Ge(111):Cl, reaction GeH4(g) + Cl* → H* + GeH3Cl(g) (exchange with a surface group; the two bonds swap partners) at a surface Ge atom, surface cell area 1.25 nm² by r2SCAN+rVV10 → d(H–Ge) at the TS (bond formed) 1.74 Å, d(Ge–Cl) at the TS (bond formed) 2.55 Å, R(H-Ge) in the transition-state geometry, bond broken 1.88 Å, R(Ge-Cl) in the transition-state geometry, bond broken 2.37 Å, lower limit of the transition-state imaginary frequency 417 cm⁻¹